Calculated properties

Compound; System; Method; Remark; Result
interstitial O near the interface of amorphous La2O3 on amorphous SiO2; 4.8 Å into the amorphous SiO2 from interface 2, bonded to 1 O + 1 Si at charge 0, bonded to 2 Si at charge -2; TASK; "one site in one model; includes a wider rearrangement of the stack; the defect moves or rebonds away from this site; not converged with the cell's size; its depth differs with its charge; the same calculation in HSE06 missed its lab check"; effective correlation energy U (charge -1) -2.21 eV
oxygen interstitial near the heterointerface of an amorphous SiO2 film on amorphous InGaZnO4; 1.8 Å into the amorphous InGaZnO4 from interface 1, bonded to 1 In + 1 Si + 1 Zn at charge +2, bonded to 1 In + 1 Si + 1 Zn at charge -2; r2SCAN; "one site in one model; the defect moves or rebonds away from this site; not converged with the cell's size; its depth differs with its charge; the same calculation in HSE06 missed its lab check"; effective correlation energy U (charge +1) 0.68 eV
substitutional Si on an Al site near the amorphous Al2O3/amorphous SiO2 interface; 4.9 Å into the amorphous Al2O3 from interface 2, at a site bonded to 5 O; TASK; "one site in one model; includes a wider rearrangement of the stack; involves a charge at which the stack's own anions bond to each other; the same calculation in HSE06 missed its lab check"; effective correlation energy U (charge +2) -0.25 eV
regular Si atom (as a self-trapping site) near the interface of SiO2 on Si3N4; 2.4 Å into the amorphous Si3N4 from interface 1, at a site bonded to 4 N; HSE06; "one site in one model; this method missed its lab check"; effective correlation energy U (charge -1) 0.82 eV
As vacancy in the interface region of Al2O3 on As-terminated GaAs(001); 9.4 Å into the GaAs from interface 1, the upper As-terminated (001) face of GaAs against Al2O3, at a site bonded to 4 Ga; HISS; "one site in one model; the same calculation in HSE06 missed its lab check"; "effective correlation energy U (charge +2) -0.30 eV; effective correlation energy U (charge +1) 1.03 eV; effective correlation energy U (charge 0) -0.09 eV"
an O vacancy near the interface of Al2O3 on Al0.25Ga0.75N(0001); 3.1 Å into the amorphous Al2O3 from interface 1, the Ga face, (0001), of Al0.25Ga0.75N against Al2O3, at a site bonded to 3 Al; r2SCAN; "one site in one model; not converged with the cell's size; a lower structure may be missing; the same calculation in HSE06 missed its lab check"; effective correlation energy U (charge +1) -0.67 eV
Si on C's site near the interface of nitrided SiO2 on the polar faces of 4H-SiC; 5.8 Å into the 4H-SiC from interface 2, the C face, (000-1), of 4H-SiC against nitrided SiO2, at a site bonded to 4 Si; r2SCAN; "one site in one model; the same calculation in HSE06 missed its lab check"; effective correlation energy U (charge +1) 0.43 eV
single oxygen vacancy near the interface between (100)-oriented orthorhombic HfO2 and the amorphous Al2O3 beneath it; 0.1 Å into the amorphous Al2O3 from interface 2, at a site bonded to 2 Al + 2 Hf; r2SCAN; "one site in one model; the same calculation in HSE06 missed its lab check"; "effective correlation energy U (charge 0) 1.11 eV; effective correlation energy U (charge -1) 0.19 eV"
Ge on Hf's site near the interface of amorphous HfO2 on amorphous SiO2; 0.1 Å into the amorphous HfO2 from interface 2, at a site bonded to 7 O; TASK; "one site in one model; not converged with the cell's size; the same calculation in HSE06 missed its lab check"; effective correlation energy U (charge 0) 3.87 eV
interstitial O in amorphous InGaZnO4 of low density (5.53 g/cm³); at a site where it rests at charge 0 as a peroxide ion, with O bonded to Zn at 2.00 Å, In at 2.16 Å, and O bonded to Zn at 2.06 Å, Zn at 2.11 Å, In at 2.28 Å; r2SCAN; "a learned potential made the glass; not checked against measurements, and a related check on crystals missed; a single hole may be bound too weakly; one site in one model; includes a lasting rearrangement of the glass"; effective correlation energy U -0.51 eV
oxygen interstitial near the heterointerface of an amorphous HfO2 film on amorphous InGa3Zn2O8; 1.0 Å into the amorphous InGa3Zn2O8 from interface 2, bonded to 1 Hf + 1 In + 2 O at charge +2, bonded to 2 Hf + 1 In at charge -2; HISS; "one site in one model; the defect moves or rebonds away from this site; not converged with the cell's size; the same calculation in HSE06 missed its lab check"; effective correlation energy U (charge -1) -1.52 eV
interstitial O near the interface of HfO2/SiO2 on Si(110); 1.1 Å into the amorphous SiO2 from interface 1, the upper (110) face of Si against SiO2, bonded to 2 Si at charge 0, bonded to 2 Si at charge -2; HSE06; "one site in one model; its rebonding leaves an atom further out short of a bond; the defect moves or rebonds away from this site; this method missed its lab check"; effective correlation energy U (charge -1) -4.27 eV
near-interfacial oxygen vacancy in the Al2SiO5/GaN(0001) system; 2.6 Å into the amorphous Al2SiO5 from interface 1, the Ga face, (0001), of GaN against Al2SiO5, at a site bonded to 2 Si; TASK; "one site in one model; a nearby site is lower; a lower state of another sort isn't counted; includes a wider rearrangement of the stack; not converged with the cell's size; a lower structure may be missing; the same calculation in HSE06 missed its lab check"; effective correlation energy U (charge +1) -0.70 eV
oxygen interstitial near the heterointerface of an amorphous HfO2 film on amorphous InGaZn4O7; 0.3 Å into the amorphous HfO2 from interface 2, bonded to 1 O at charge +2, bonded to 1 Hf + 1 In + 1 Zn at charge -2; r2SCAN; "one site in one model; includes a wider rearrangement of the stack; the defect moves or rebonds away from this site; not converged with the cell's size; the same calculation in HSE06 missed its lab check"; effective correlation energy U (charge -1) -0.26 eV
N on O's site near the interface of amorphous Al2O3 on amorphous InGaZn4O7; 2.3 Å into the amorphous Al2O3 from interface 1, at a site bonded to 4 Al; HISS; "one site in one model; the same calculation in HSE06 missed its lab check"; effective correlation energy U (charge 0) 0.17 eV
vacant As site close to the coherent, pseudomorphic In0.5Al0.5As/In0.5Ga0.5As(001) interface; 9.5 Å into the In0.5Ga0.5As from interface 2, at a site bonded to 2 Ga + 2 In; TASK; "one site in one model; the same calculation in HSE06 missed its lab check"; "effective correlation energy U (charge +2) -0.51 eV; effective correlation energy U (charge +1) 1.46 eV"
V_N near the Si3N4/Si(111) interface; 0.8 Å into the amorphous Si3N4 from interface 1, at a site bonded to 3 Si; TASK; "one site in one model; the same calculation in HSE06 missed its lab check"; effective correlation energy U (charge 0) -0.23 eV
V_O near the HfO2/Ge(001) interface; 1.1 Å into the amorphous HfO2 from interface 2, the lower (001) face of Ge against HfO2, at a site bonded to 1 Ge + 1 Hf; HISS; "one site in one model; includes a wider rearrangement of the stack; a nearby site is lower; a lower state of another sort isn't counted; not converged with the cell's size; the same calculation in HSE06 missed its lab check"; effective correlation energy U (charge -1) -0.41 eV
Ga vacancy (V_Ga) near the heterojunction of pseudomorphic Al0.25Ga0.75N with GaN(0001); 6.2 Å into the GaN from interface 1, the Ga face, (0001), of GaN against Al0.25Ga0.75N, at a site bonded to 4 N; r2SCAN; "one site in one model; the defect moves or rebonds away from this site; a broken-symmetry spin state; the same calculation in HSE06 missed its lab check"; "effective correlation energy U (charge +2) -0.37 eV; effective correlation energy U (charge +1) 0.09 eV"
V_Ge near the SiO2/Ge(001) interface; 4.9 Å into the Ge from interface 1, at a site bonded to 4 Ge; r2SCAN; "one site in one model; not converged with the cell's size; the same calculation in HSE06 missed its lab check"; "effective correlation energy U (charge -1) 0.17 eV; effective correlation energy U (charge -2) 0.46 eV"
H interstitial near where pseudomorphic Al0.25Ga0.75As meets the (001) face of GaAs; 2.8 Å into the Al0.25Ga0.75As from interface 1, bonded to 1 As + 1 Ga at charge +1, bonded to 1 Al at charge -1; HISS; "one site in one model; its depth differs with its charge; the same calculation in HSE06 missed its lab check"; effective correlation energy U (charge 0) -1.05 eV
oxygen interstitial near the heterointerface of an amorphous HfO2 film on amorphous In3GaZn2O8; 4.3 Å into the amorphous In3GaZn2O8 from interface 2, bonded to 1 In + 2 O at charge +2, bonded to 3 In + 1 Zn at charge -2; TASK; "one site in one model; includes a wider rearrangement of the stack; not converged with the cell's size; its depth differs with its charge; the same calculation in HSE06 missed its lab check"; effective correlation energy U (charge 0) 1.32 eV
near-interfacial nitrogen vacancy in the Si3N4/GaN(1-100) system; 3.4 Å into the GaN from interface 2, at a site bonded to 4 Ga; TASK; "one site in one model; the same calculation in HSE06 missed its lab check"; effective correlation energy U (charge 0) 0.11 eV
O interstitial adjacent to the As-terminated In0.5Ga0.5As(001)/Al2O3 interface; 0.4 Å into the In0.5Ga0.5As from interface 1, the upper As-terminated (001) face of In0.5Ga0.5As against Al2O3, bonded to 3 Al at charge 0, bonded to 3 Al at charge -2; r2SCAN; "one site in one model; the defect moves or rebonds away from this site; its depth differs with its charge; the same calculation in HSE06 missed its lab check"; effective correlation energy U (charge -1) 1.42 eV
interstitial O near SiO2 on polar Al0.25Ga0.75N faces; 0.3 Å into the amorphous SiO2 from interface 2, the N face, (000-1), of Al0.25Ga0.75N against SiO2, bonded to 1 Ga + 1 O + 1 Si at charge +2, bonded to 1 Ga + 1 Si at charge -2; HSE06; "one site in one model; the defect moves or rebonds away from this site; this method missed its lab check"; effective correlation energy U (charge +1) 0.44 eV
Si vacancy near the Al2O3/4H-SiC(0001) interface; 3.3 Å into the 4H-SiC from interface 1, the Si face, (0001), of 4H-SiC against Al2O3, at a site bonded to 4 C; TASK; "one site in one model; the defect moves or rebonds away from this site; the same calculation in HSE06 missed its lab check"; "effective correlation energy U (charge +1) 0.77 eV; effective correlation energy U (charge 0) -0.71 eV; effective correlation energy U (charge -1) 0.71 eV"
interstitial O near the interface of amorphous Al2O3 on amorphous In3GaZn2O8; 2.4 Å into the amorphous In3GaZn2O8 from interface 1, bonded to 2 Ga + 1 O at charge +2, bonded to 2 Ga + 1 Zn at charge -2; HSE06; "one site in one model; the defect moves or rebonds away from this site; not converged with the cell's size; this method missed its lab check"; effective correlation energy U (charge +1) 0.63 eV
oxygen interstitial near the heterointerface of an amorphous ZrO2 film on amorphous Al2O3; 5.3 Å into the amorphous ZrO2 from interface 1, bonded to 1 O + 2 Zr at charge +2, bonded to 3 Zr at charge -2; HSE06; "one site in one model; not converged with the cell's size; its depth differs with its charge; this method missed its lab check"; "effective correlation energy U (charge 0) 0.95 eV; effective correlation energy U (charge -1) -1.60 eV"
an O vacancy near the interface of monoclinic ZrO2(001) on amorphous SiO2; 3.5 Å into the amorphous SiO2 from interface 2, at a site bonded to 2 Si; r2SCAN; "one site in one model; a nearby site is lower; a lower state of another sort isn't counted; includes a wider rearrangement of the stack; the same calculation in HSE06 missed its lab check"; effective correlation energy U (charge +1) -1.79 eV
single O2 molecule in an interstitial position in amorphous 2:1 In-Zn oxide; mean over sites beside voids; HSE06; "a learned potential made the glass; not checked against measurements, and a related check on crystals missed"; effective correlation energy U 0.32 eV
N on O's site in amorphous In-Ga oxide (In:Ga = 1:5); mean over 8 sites with 3 Ga around the replaced O; HSE06; "a learned potential made the glass; not checked against measurements, and a related check on crystals missed; a single hole may be bound too weakly"; effective correlation energy U 0.13 eV
silicon vacancy near the interface of HfO2/SiO2 on Si0.75Ge0.25(001) coherently strained to Si; 3.1 Å into the Si0.75Ge0.25 from interface 4, the lower (001) face of Si0.75Ge0.25 against SiO2, at a site bonded to 2 Ge + 2 Si; r2SCAN; "one site in one model; a nearby site is lower; a lower state of another sort isn't counted; not converged with the cell's size; the same calculation in HSE06 missed its lab check"; "effective correlation energy U (charge 0) 0.15 eV; effective correlation energy U (charge -1) 0.43 eV"